Calculated properties

r²SCAN predicts that a B8 MgTe(10-12) slab has an E_surf of 0.4 J/m^2. r²SCAN predicts that a Be10O7N2(11-23) slab in R3m (remark: may be polar) has an E_surf of 1.9 J/m^2. r²SCAN gives a LaBiO2Se(010) slab in Cmcm an E_surf of 0.8 J/m^2. r²SCAN predicts that a Na4Ca(CN2)3(100) slab in Im-3m has an E_surf of 0.7 J/m^2. r²SCAN+rVV10 predicts that an InAl4N5(10-1) slab in P2_1 has an E_surf of 2.4 J/m^2. r²SCAN predicts that the (111) surface of HfNi3 in Pm-3m (no spin) has an E_surf of 2.1 J/m^2. r²SCAN gives a LaHg3P3(10-10) slab in P6_3/mmc an E_surf of 0.5 J/m^2. r²SCAN predicts that the (11-20) surface of HfSnO3 in R3m has an E_surf of 0.9 J/m^2.